Calculated properties

Q: What does rev-vdW-DF2 give for trigonal CsCdTlCl6 [P312, trigonal]?
A: The electron effective mass is 0.94 m0.

Q: What does HSE12 give for rhombohedral CsNbO3 [R3m, rhombohedral]?
A: The electron effective mass is 1.43 m0.

Task: estimate the DFT-PBEsol result for cubic Ba2SrSO6 [Fm-3m, cubic].
Answer: electron effective mass 0.49 m0

Task: estimate the GLLB-SC result for cubic Mg4TeSe3 [P-43m, cubic].
Answer: electron effective mass 0.27 m0

Task: estimate the hybrid DFT (HSE06) result for orthorhombic Mg3Cd2ZnO6 [Amm2, orthorhombic].
Answer: electron effective mass 0.31 m0

Task: estimate the DFT (r2SCAN) result for rhombohedral ScIn2AlN4 [R-3m, rhombohedral].
Answer: electron effective mass 0.56 m0

Q: What does DFT (r2SCAN) give for CsRbSiH6 [F-43m]?
A: The electron effective mass is 0.45 m0.

Q: What does DFT (r2SCAN) give for monoclinic InAl2AsPSb [C2, monoclinic]?
A: The electron effective mass is 0.13 m0.

Q: What does SCAN+rVV10 give for Rb2Li2CaZnSe4 [C222]?
A: The electron effective mass is 0.32 m0.

Q: What does DFT (r2SCAN) give for trigonal KHgInBr6 [P312, trigonal]?
A: The electron effective mass is 0.47 m0.

Q: What does MGGAC give for rhombohedral SrCaNCl [R-3m, rhombohedral]?
A: The electron effective mass is 0.57 m0.

Q: What does DFT (r2SCAN) give for triclinic SrPtSe6 [P-1, triclinic] (remark: doubtful)?
A: The electron effective mass is 0.48 m0.